Calculated properties

SrZnAsO (P-3m1) by r²SCAN => √⟨u_c²⟩ of O at 298 K 0.080 Å, root-mean-square displacement of oxygen perpendicular to the c axis at 298 K 0.097 Å
Na3GeTe3 (P2_1/c) by r2SCAN+rVV10 => root-mean-square displacement of tellurium atoms along a at 298 K 0.157 Å, RMS atomic displacement (Te, b axis, 298 K) 0.163 Å, √⟨u_c²⟩ of Te at 298 K 0.170 Å
Cs2RbF3 (cesium rubidium fluoride) (I4/mmm) by r²SCAN => √⟨u_c²⟩ of Cs at 298 K 0.153 Å, root-mean-square displacement of cesium perpendicular to the c axis at 298 K 0.145 Å, √⟨u_c²⟩ of Rb at 298 K 0.142 Å, root-mean-square displacement of rubidium perpendicular to the c axis at 298 K 0.168 Å, √⟨u_c²⟩ of F at 298 K 0.165 Å, root-mean-square displacement of fluorine perpendicular to the c axis at 298 K 0.169 Å
Y2W2O7 (C2/m) by r2SCAN+U => root-mean-square displacement of oxygen atoms along a at 298 K 0.078 Å, RMS atomic displacement (O, b axis, 298 K) 0.076 Å, √⟨u_c²⟩ of O at 298 K 0.076 Å
Li3LaY2Se6 (lithium lanthanum yttrium selenide) (C2/m) by r²SCAN => root-mean-square displacement of yttrium atoms along a at 298 K 0.092 Å, RMS atomic displacement (Y, b axis, 298 K) 0.090 Å, √⟨u_c²⟩ of Y at 298 K 0.113 Å, root-mean-square displacement of selenium atoms along a at 298 K 0.103 Å, RMS atomic displacement (Se, b axis, 298 K) 0.102 Å, √⟨u_c²⟩ of Se at 298 K 0.104 Å
Mg(HSeO3)2 (P21/c) by r²SCAN => root-mean-square displacement of magnesium atoms along a at 298 K 0.088 Å, RMS atomic displacement (Mg, b axis, 298 K) 0.109 Å, √⟨u_c²⟩ of Mg at 298 K 0.098 Å, root-mean-square displacement of hydrogen atoms along a at 298 K 0.147 Å, RMS atomic displacement (H, b axis, 298 K) 0.146 Å, √⟨u_c²⟩ of H at 298 K 0.169 Å
Y4SnTe4 (C2/m) by r2SCAN+rVV10 => root-mean-square displacement of yttrium atoms along a at 298 K 0.096 Å, RMS atomic displacement (Y, b axis, 298 K) 0.091 Å, √⟨u_c²⟩ of Y at 298 K 0.096 Å, root-mean-square displacement of tin atoms along a at 298 K 0.085 Å, RMS atomic displacement (Sn, b axis, 298 K) 0.083 Å, √⟨u_c²⟩ of Sn at 298 K 0.084 Å
Ba2MnO3F (P4/nmm) by r2SCAN+U => √⟨u_c²⟩ of F at 298 K 0.131 Å, root-mean-square displacement of fluorine perpendicular to the c axis at 298 K 0.130 Å